Simulation summary

2H-tungsten(IV) selenide, vacancy–H defect pair (V_W–H_i)
functional: HSE06 hybrid DFT
E_bind (Fermi energy at the valence band edge, isolated defects minus complex): 0.59 eV
E_bind (Fermi energy at mid-gap, isolated defects minus complex): 1.38 eV
E_bind (Fermi energy at the conduction band edge, isolated defects minus complex): 1.74 eV
E_bind (neutral defects, isolated defects minus complex): 1.74 eV

hexagonal gallium mononitride, C–Fe defect pair (C_Ga–Fe_Ga)
functional: HSE06 hybrid DFT
E_bind ((C_Ga-Fe_Ga)^{••} formed from C_Ga^{••} + Fe_Ga^{×}, isolated defects minus complex): 0.24 eV
E_bind ((C_Ga-Fe_Ga)^{•} formed from C_Ga^{•} + Fe_Ga^{×}, isolated defects minus complex): 0.09 eV
E_bind ((C_Ga-Fe_Ga)^{×} formed from C_Ga^{•} + Fe_Ga′, isolated defects minus complex): 0.81 eV